Calculations on In2IrY6 (Amm2, no. 38) with r2SCAN yield a magnetisation of 0.10 T and a spin polarisation at Fermi level of 56 %.
With r2SCAN, we obtain for Sn5Co3Ge (C2/m, no. 12) a magnetisation of 0.12 T and a spin polarisation at Fermi level of 20 %.
With r2SCAN, we obtain for K4CdPu3O12 (Im-3m) a magnetisation of 0.23 T.
With r²SCAN+U+rVV10, we obtain for V3SBr7 (Cm) a magnetisation of 0.25 T.
With r2SCAN, we obtain for ZnEuGeS4 (Fddd, no. 70) a magnetisation of 0.26 T and a spin polarisation at Fermi level of 19 %.
Calculations on Yb4Ru7Sb6 (Im-3m) with r2SCAN yield a magnetisation of 0.13 T and a spin polarisation at Fermi level of -51 %.
Calculations on MgBa2SbO6 (R-3m, no. 166) with r2SCAN yield a magnetisation of 0.081 T and a spin polarisation at Fermi level of -100 %.
With r²SCAN+U, we obtain for PuLiK2Cl5 (Cmc21, no. 36) a magnetisation of 0.28 T.
Calculations on Ni13Fe3 (Amm2, no. 38) with r2SCAN yield a magnetisation of 1.23 T and a spin polarisation at Fermi level of -70 %.
Calculations on RhFe6V (P4/mmm, no. 123) with r2SCAN yield a magnetisation of 1.75 T and a spin polarisation at Fermi level of -2 %.
Calculations on Sn2Ir3Zr2 (R3m, no. 160) with r2SCAN yield a magnetisation of 0.086 T and a spin polarisation at Fermi level of 86 %.
Calculations on Sb5(PO4)6 (P1) with r2SCAN yield a magnetisation of 0.023 T.